Computed values

hexagonal TaSi2 (space group No. 180), substitutional Os impurity at the Ta site, rich limits from the elemental reference phases or the onset of spontaneous vacancy formation, neglecting secondary compound phases by PBEsol on r2SCAN geometries (remark: not checked against measurements) => Os impurity formation energy in the Ta-rich limit, referenced to bulk Os 1.25 eV, Os impurity formation energy in the Si-rich limit, referenced to bulk Os -0.50 eV
an extra Ir atom in densified amorphous SiO2, charge 0, mean over cells' lowest sites by PBEsol on r2SCAN geometries (remark: not checked against measurements; the glass is a bond-switching model) => dissolution energy relative to bulk Ir 5.24 eV, dissolution energy with respect to a free Ir atom -3.13 eV
IrO2 (space group P42/mnm), Be on Ir's site, rich limits set by the pure elements or spontaneous vacancies, ignoring other compounds by optB86b-vdW on r2SCAN geometries (remark: not checked against measurements) => Be impurity formation energy in the Ir-rich limit, referenced to bulk Be -2.57 eV, Be impurity formation energy in the O-rich limit, referenced to bulk Be -5.41 eV
hexagonal AlTa2C (space group No. 194), substitutional Be impurity at the Ta site by PBEsol on r2SCAN geometries (remark: not checked against measurements) => defect formation energy of dissolved Be, chemical potentials fixed by bulk Be and bulk Ta 2.38 eV
hexagonal HfB2 (space group No. 191), substitutional Re impurity at the Hf site by RPBE on r2SCAN geometries (remark: not checked against measurements; may not be converged with the cell's size) => defect formation energy of dissolved Re, chemical potentials fixed by bulk Re and bulk Hf 3.89 eV
TiO2 (amorphous), one triplet O2 molecule, most favorable site in one cell, center to nearest glass atom 1.81 Å before insertion, shortest contact after insertion 2.44 Å for O–O by PBE0-D3(BJ) on r2SCAN+rVV10 geometries (remark: not checked against measurements; a learned potential made the glass; bonds of the glass change; the search can miss sites where the gas takes an electron or reacts) => energy of solution from the gas phase (negative if energetically favourable) 0.69 eV
cubic ScAl3 (space group No. 221), substitutional Cd impurity at the Sc site, rich limits from the elemental reference phases or the onset of spontaneous vacancy formation, neglecting secondary compound phases by RPBE on r2SCAN geometries (remark: not checked against measurements) => Cd impurity formation energy in the Al-rich limit, referenced to bulk Cd 1.39 eV, Cd impurity formation energy in the Sc-rich limit, referenced to bulk Cd 3.14 eV
interstitial Ta in OSG (SiCOH) (a quarter of bridging linkages CH2), in charge state +3, E_F = (E_VBM + E_CBM)/2, averaged over the most favourable site per cell by HSE06 on r2SCAN geometries (remark: not checked against measurements; the glass is a bond-switching model) => dissolution energy with respect to a free Ta atom 0.46 eV
HfAl2O5 (amorphous), one Ar atom, site of lowest insertion energy in one supercell, nearest atom of the unperturbed glass 2.11 Å from its center, tightest contact Ar–O 2.59 Å by r2SCAN+rVV10 (remark: not checked against measurements; a learned potential made the glass; bonds of the glass change) => energy of solution from the gas phase (negative if energetically favourable) 1.83 eV, change in zero-point energy on dissolution 0.04 eV
trigonal Al3Ni2 (space group No. 164), interstitial I atom, lowest-energy site, I kicks out Al and occupies its site, I coordinated by 6 Ni and 6 Al, host Al displaced off-lattice, I referenced to HI with H2 as by-product by DFT-r2SCAN (remark: not checked against measurements; the lowest interstitial has a host atom off its site, which may take a high barrier to reach; in the undisturbed crystal it would dissolve less, bind to vacancies much more strongly and perhaps move faster) => dissolution energy neglecting zero-point vibrations 4.51 eV, ZPE-corrected solution energy 4.53 eV
trigonal Ta2C (space group No. 164), interstitial Re atom by PBEsol on r2SCAN geometries (remark: not checked against measurements) => dissolution energy of Re, referenced to bulk Re 7.12 eV
orthorhombic RhSi (space group No. 62), substitutional In impurity at the Rh site by PBEsol on r2SCAN geometries (remark: not checked against measurements) => defect formation energy of dissolved In, chemical potentials fixed by bulk In and bulk Rh 3.10 eV
orthorhombic TiSi2 (space group No. 63), substitutional Re impurity at the Ti site by PBEsol on r2SCAN geometries (remark: not checked against measurements) => defect formation energy of dissolved Re, chemical potentials fixed by bulk Re and bulk Ti 2.38 eV
cubic AlIr (space group No. 221), substitutional Na impurity at the Al site by DFT-r2SCAN (remark: not checked against measurements; the ideal crystal is unstable in this method; may not be converged with the cell's size) => defect formation energy of dissolved Na, chemical potentials fixed by bulk Na and bulk Al 1.90 eV
cubic Mo3Si (space group No. 223), interstitial Ru atom by RPBE on r2SCAN geometries (remark: not checked against measurements) => dissolution energy of Ru, referenced to bulk Ru 5.51 eV